protonolysis reaction Al(CH3)3(g) + H2O2(g) → Al(CH3)2(OOH)(g) + CH4(g); CCSD(T)//ωB97X-D3(BJ) (remark: the same calculation in ωB97M-V missed its lab check on activation energies); activation enthalpy ΔH‡ at 298 K for the singlet pathway from isolated reactants -7.0 kJ mol⁻¹
the gas-phase reaction Sb(NMe2)3 → SbH(NMe2)2 + MeN=CH2; r2SCAN-D4//PBE0-D3(BJ) (remark: not checked against measurements); ΔH‡_298K for a single step 203.5 kJ mol⁻¹
gas-phase reaction NiCp2 + HF → NiCpF + CpH; ωB97M(2)//PBE0-D3(BJ) (remark: not checked against measurements; far from the other functionals; the barrier from the reactants' complex may be much higher); enthalpy of activation at 298 K (one step, relative to separated reactants) 103.3 kJ mol⁻¹
the gas-phase ligand exchange SiH2I2 + AlH3 → SiH3I + AlH2I; r2SCAN-D4//ωB97X-D3(BJ) (remark: not checked against measurements); activation enthalpy ΔH‡ at 298 K for the singlet pathway from isolated reactants -14.0 kJ mol⁻¹
the gas-phase oxidative addition Ru(chd)(CO)2 + NH3 → RuH(NH2)(chd)(CO)2, chd: 1,3-cyclohexadiene; PBE0-D3(BJ)//ωB97X-D3(BJ) (remark: the same calculation in ωB97M-V missed its lab check on activation energies; part of the path wasn't followed, so the barrier may be higher); activation enthalpy ΔH‡ at 298 K for the singlet pathway from isolated reactants 96.4 kJ mol⁻¹
reaction IrH(CO)4(g) + Si2H6(g) → Ir(SiH3)(CO)4(g) + SiH4(g); PBE0-D3(BJ)//ωB97X-D3(BJ) (remark: not checked against measurements); activation enthalpy ΔH‡ at 298 K for the singlet pathway from isolated reactants 214.1 kJ mol⁻¹
protonolysis reaction In(CH3)3(g) + HI(g) → In(CH3)2I(g) + CH4(g); ωB97M-V//ωB97X-D3(BJ) (remark: this method missed its lab check on activation energies); activation enthalpy ΔH‡ at 298 K for the singlet pathway from isolated reactants 13.6 kJ mol⁻¹
the gas-phase reaction CaCp2 + H2O → CaCp(OH) + CpH; r2SCAN-D4//PBE0-D3(BJ) (remark: not checked against measurements; the saddle lies below the separated products; the barrier from the reactants' complex may be much higher); enthalpy of activation at 298 K (one step, relative to separated reactants) 2.4 kJ mol⁻¹
gas-phase reaction of RhCl(PF3)2 with NH3 giving the oxidative-addition product RhH(NH2)Cl(PF3)2; PBE0-D3(BJ)//ωB97X-D3(BJ) (remark: the same calculation in ωB97M-V missed its lab check on activation energies); activation enthalpy ΔH‡ at 298 K for the singlet pathway from isolated reactants 44.9 kJ mol⁻¹
exchange reaction MoO2Br2(g) + Zn(C2H5)2(g) → MoO2(C2H5)Br(g) + Zn(C2H5)Br(g); r2SCAN-D4//ωB97X-D3(BJ) (remark: not checked against measurements); activation enthalpy ΔH‡ at 298 K for the singlet pathway from isolated reactants -2.4 kJ mol⁻¹
the gas-phase ligand exchange B(CH3)3 + AlCl3 → BCl(CH3)2 + Al(CH3)Cl2; ωB97M-V//ωB97X-D3(BJ) (remark: not checked against measurements; the saddle lies below the separated products); activation enthalpy ΔH‡ at 298 K for the singlet pathway from isolated reactants 19.0 kJ mol⁻¹
gas-phase reaction MoO2Br2 + SiF(OSiH3)3 → MoO(OSi(OSiH3)3)Br2F, second reactant: a molecular model of a fluoride; surface modeled: silica; PBE0-D3(BJ)//ωB97X-D3(BJ) (remark: not checked against measurements; part of the path wasn't followed, so the barrier may be higher); activation enthalpy ΔH‡ at 298 K for the singlet pathway from isolated reactants 79.8 kJ mol⁻¹
the gas-phase reaction Te(OtBu)2 + NH3 → Te(NH2)(OtBu) + tBuOH; ωB97M(2)//PBE0-D3(BJ) (remark: not checked against measurements; the barrier from the reactants' complex may be much higher); enthalpy of activation at 298 K (one step, relative to separated reactants) 94.1 kJ mol⁻¹
gas-phase reaction RuCl3 + H2 → RuHCl2 + HCl; PBE0-D3(BJ) (remark: not checked against measurements; oxidative addition wasn't searched); enthalpy of activation at 298 K (one step, relative to separated reactants) 43.5 kJ mol⁻¹; activation entropy at 298 K and 1 bar for a single step, relative to separated reactants -116 J/(mol K)
gas-phase reaction Si(NEtMe)4 → Si(NHMe)(NEtMe)3 + C2H4; ωB97M-V//PBE0-D3(BJ) (remark: not checked against measurements); ΔH‡_298K for a single step 284.8 kJ mol⁻¹; single-step Gibbs free energy barrier at 298 K and 1 bar 287 kJ mol⁻¹; single-step Gibbs free energy barrier at 500 K and 1 bar 288 kJ mol⁻¹; single-step Gibbs free energy barrier at 700 K and 1 bar 290 kJ mol⁻¹
the gas-phase reaction MoCl5 + Si(NH2)(OSiH3)3 → Mo(NH2)Cl4 + SiCl(OSiH3)3, second reactant: a molecular model of an amino group on oxide; surface modeled: silicon oxynitride; ωB97M-V//ωB97X-D3(BJ) (remark: not checked against measurements); ΔH‡ (298 K, doublet path, vs. separated reactants) -0.9 kJ mol⁻¹